Calculated properties

Task: estimate the RPBE on rescaled r²SCAN geometries result for cleavage along a (111) plane doped with As at Si sites in CoSi2 (space group Fm-3m) (fluorite-type structure, 2.05 As per nm² (1 per 4 primitive surface cells), charge-neutral cell, cleaved between atomic planes 1.53 Å apart, Si-terminated on both sides) (remark: not checked against measurements).
Answer: change in rigid work of separation per As atom relative to the pure crystal -1.36 eV, maximum traction under rigid separation (estimated at the r2SCAN peak-traction opening) 22.2 GPa and peak traction change Δσ_max/σ_max,0 relative to the pure crystal (estimated at the r²SCAN peak opening) -11.9 %